DFT results

| crystal | space group | system | method | result |
|---|---|---|---|---|
| AsBa$_2$CuRa$_2$S$_3$ | P6$_3$/mmc | - | HSE06 | calculated least direct gap 1.58 eV; calculated band gap with spin-orbit coupling 1.16 eV |
| Al$_3$Ge$_2$Ru(010) slab | Pbcn | - | r²SCAN | work function 4.59 eV |
| VO2(OH) | P21/c | (101) surface | r2SCAN+U+rVV10 | surface energy 0.47 J/m2 |
| AlGaHf$_2$ | P4/mmm | - | r²SCAN | root-mean-square Fermi velocity 6.23 10⁵ m/s; plasma frequency along a 6.06 eV; plasma frequency along b 6.06 eV; plasma frequency along c 5.13 eV |